CoBiSe in Pmn21; r2SCAN meta-GGA; theoretical band-gap energy 0.00 eV
Ag2SiSe3 in C2/c; HISS; theoretical band-gap energy 1.52 eV
MgAgScTe3 in Cm; r2SCAN meta-GGA; theoretical band-gap energy 1.67 eV
Ti2GeO6 in P-31m, lattice fixed to that of Ti2SnO6; revTPSS; theoretical band-gap energy 1.15 eV
GaCuMg2Se4 in I-42m, +2.4% strain along the [110] axis, no transverse cell relaxation; HISS+SOC; theoretical band-gap energy 2.51 eV
Zn4HgSSe4 in R3m, (10-10) biaxial strain, ε∥ = +1%, ε⊥ = 0; CAM-B3LYP; theoretical band-gap energy 3.53 eV
Ru3W5 in Cmmm; HSE06 hybrid DFT; theoretical band-gap energy 0.00 eV
PdPtFeTa in I-4m2; r2SCAN meta-GGA; theoretical band-gap energy 0.00 eV